Compound  System  Functional  Remark  min eig(P_ij), elastic dipole tensor, q = +1, E_F − E_VBM = 0 (positive for expansion) [eV]  Elastic dipole tensor, middle principal component, q = +1, E_F at VBM, positive if the defect expands the lattice [eV]  Maximum principal elastic dipole, charge +1, E_F − E_VBM = 0 (positive for expansion) [eV]
alpha-Al2O3  complex of substitutional yttrium on the aluminum site and substitutional chlorine on the oxygen site, most stable geometry for each charge state  HSE06  not checked against measurements  27.3  39.5  44.6